Computed values

Within HSE06 on r2SCAN geometries, an O atom (bonded to 1 Ga and 2 Zn; 3.61 Å from the defect) at an O vacancy (charge +2; the missing O was bonded to 3 In and 1 Zn; nearest metals In at 2.2 Å, In at 2.3 Å, In at 2.6 Å, Zn at 2.7 Å and Ga at 3.1 Å) in amorphous InGaZnO4 (cooled at 3 K/ps) (remark: such values missed their lab check; a learned potential made the glass) is found to have a ¹⁷O NMR quadrupolar coupling parameter C_Q of 5.28 MHz.